DFT results

Q: What does HSE06 on r2SCAN geometries give for an O atom (bonded to 3 Ga; 3.64 Å from the defect) at interstitial H (charge +1; as a hydroxyl; nearest metals Zn at 2.3 Å, Ga at 2.4 Å, Zn at 2.5 Å, Ga at 2.7 Å and Ga at 3.2 Å) in amorphous Ga-Zn-O with Ga:Zn = 2:1 (remark: such values missed their lab check; a learned potential made the glass; includes a lasting rearrangement of the glass)?
A: The quadrupole coupling C_Q of ¹⁷O is 5.38 MHz.

Q: What does HSE06 on r2SCAN geometries give for an O atom (bonded to 1 In and 3 Zn at 1.95 to 2.48 Å) in amorphous In-Zn-O with In:Zn = 1:3 (quenched, defect-free, sample ID 7) (remark: such values missed their lab check; a learned potential made the glass)?
A: The quadrupole coupling C_Q of ¹⁷O is 4.44 MHz.

Q: What does LAK on r2SCAN geometries give for an O atom (bonded to 1 In and 2 Ga; 2.86 Å from the defect) at an O vacancy with one H 3.0 Å away (charge -1; as H on metal; the missing O was bonded to 1 In and 2 Zn; the metals nearest to the vacant site are In at 1.5 Å, Zn at 1.7 Å, Zn at 2.6 Å, Ga at 3.1 Å and Zn at 3.1 Å) in In-Ga-Zn oxide (amorphous, 1:1:4 metal atomic ratio) (remark: such values missed their lab check; a learned potential made the glass; metals trap two of the electrons, and in HSE06 such forms are almost never as stable as charge +1)?
A: The quadrupole coupling C_Q of ¹⁷O is 4.59 MHz.

Q: What does LAK on r2SCAN geometries give for an O atom (bonded to 1 In, 1 Ga and 1 Zn; 3.38 Å from the defect) at an O vacancy holding one H (charge -1; as H on metal; the missing O was bonded to 2 In and 1 Ga; nearest metals In at 2.0 Å, Ga at 2.2 Å, In at 2.3 Å, In at 3.4 Å and Ga at 3.6 Å) in amorphous In-Ga-Zn oxide (In:Ga:Zn = 3:1:1) (remark: such values missed their lab check; a learned potential made the glass; metals trap two of the electrons, and in HSE06 such forms are almost never as stable as charge +1)?
A: The quadrupole coupling C_Q of ¹⁷O is 4.91 MHz.

Q: What does HSE06 on r2SCAN geometries give for an O atom (bonded to 1 Ga and 3 Zn at 1.90 to 2.02 Å) in In-Ga-Zn oxide (amorphous, 2:1:3 metal atomic ratio) (quenched, defect-free, sample ID 5) (remark: such values missed their lab check; a learned potential made the glass; the sign means little, as η is near 1)?
A: The quadrupole coupling C_Q of ¹⁷O is -2.13 MHz.

Q: What does r2SCAN give for an O atom (bonded to 3 Ga at 1.84 to 1.92 Å) in amorphous Ga-Zn oxide (Ga:Zn = 5:1) (defect-free, quenched sample 4) (remark: such values missed their lab check; a learned potential made the glass)?
A: The quadrupole coupling C_Q of ¹⁷O is 6.25 MHz and the field-gradient asymmetry η is 0.22.

Q: What does r2SCAN give for an O atom (bonded to 1 Ga and 2 Zn; 2.96 Å from the defect) at interstitial H (charge +1; as a hydroxyl; nearest metals Ga at 2.4 Å, Ga at 2.5 Å, Ga at 2.6 Å, In at 2.8 Å and Zn at 2.8 Å) in In-Ga-Zn oxide (amorphous, 2:3:1 metal atomic ratio) (remark: such values missed their lab check; a learned potential made the glass)?
A: The quadrupole coupling C_Q of ¹⁷O is 4.06 MHz and the field-gradient asymmetry η is 0.46.

Q: What does r2SCAN give for an O atom (bonded to 1 In and 2 Ga; 2.86 Å from the defect) at an O vacancy (charge 0; the missing O was bonded to 3 Ga; nearest metals Ga at 1.9 Å, Ga at 2.2 Å, Ga at 2.4 Å, Ga at 2.6 Å and Ga at 3.9 Å) in amorphous In-Ga-O with In:Ga = 1:5 (remark: such values missed their lab check; a learned potential made the glass; the sign means little, as η is near 1)?
A: The quadrupole coupling C_Q of ¹⁷O is 5.73 MHz and the field-gradient asymmetry η is 0.91.